Computed values

- In5ZnRh2 (P4_2/m): r²SCAN bulk modulus 92 GPa
- Mn8TaSc3 (P1): r²SCAN bulk modulus 73 GPa